{"compound": "substitutional Au at the Σ5(310)[001] symmetric tilt grain boundary in fcc Cu", "system": "uniaxial tensile strain along the GB normal at 0 K with fixed transverse dimensions, one gold atom per 0.20 nm² of GB, bicrystal of 40 sites, 3.6 Å wide at its narrowest, 12 Å between GBs, strain measured from the undoped bicrystal's length", "method": "r2SCAN meta-GGA", "length of the Cu–Cu bond that lengthens most under the load, at the highest stress [Å]": 3.52, "maximum cavity radius at peak stress, measured to the closest nucleus [Å]": 2.3, "greatest lateral slip between neighboring atoms at the critical strain (peak stress) [Å]": 0.6}